First-principles data

At the PBEsol level, CaTaVO6 (Cm) shows a mean electronic relative permittivity of 4.730 and a long-wavelength refractive index (mean over directions) of 2.175.